{"compound": "vacuum-separated Hf0.5Zr0.5O2 (-111) slab containing 6 cation layers and constructed from the monoclinic structure (space group P21/c)", "system": "Hf and Zr in alternate planes, with 2 H2O taken up on each face, doped with 2 La for Hf and 1 O vacancy per 44 Å² cell, dopants in the second cation layer at the face with the higher vacuum level before doping", "method": "one-shot HSE06 on r²SCAN+rVV10 orbitals and geometries", "remark": "not checked against measurements", "energy of solution of lanthanum from hexagonal La2O3, forming monoclinic HfO2 [eV per La]": 0.744}